HISS predicts that tetragonal Sn8AuAgIr2 [#139] has a bulk modulus B_0 of 93 GPa.
HSE gives Mg2CdZnSe4 [Cm] a bulk modulus B_0 of 52 GPa.
GGA-PBEsol predicts that trigonal Zn2PtY3 [#164] has a bulk modulus B_0 of 85 GPa.
HSE predicts that tetragonal Mn3Si4 [#139] has a bulk modulus B_0 of 252 GPa.
MACE-MPA-0 (machine-learned potential) gives AlV3O6 [R3] (remark: not the ground state) a bulk modulus B_0 of 193 GPa.
SevenNet-l3i5 (machine-learned potential) gives Na5InO4 [P2/m] a bulk modulus B_0 of 54 GPa.
GGA-PBEsol predicts that tetragonal AlCu2Ta [#123] has a bulk modulus B_0 of 168 GPa.
PET-OMAD-S (machine-learned potential) gives trigonal W2TaN3 [#157] a bulk modulus B_0 of 275 GPa.